First-principles data

Formula, Space group, Theory, Result
Ba6Ag5In, Immm, DFT (r2SCAN), interband ε2 (3 eV) 8.4; interband ε2 (5 eV) 4.2
CaAg₂ZnGa, "Imm2, no. 44", DFT (r2SCAN), interband ε2 (3 eV) 4.8; interband ε2 (5 eV) 4.4
Mg3Cu2, R-3, DFT (r2SCAN), interband ε2 (3 eV) 3.8; interband ε2 (5 eV) 2.0
Mg7Pd2Zn2, C2/m, DFT (r2SCAN), interband ε2 (0.5 eV) 70; interband ε2 (0.75 eV) 52; interband ε2 (1 eV) 39; interband ε2 (1.25 eV) 33; interband ε2 (1.5 eV) 29; interband ε2 (2 eV) 17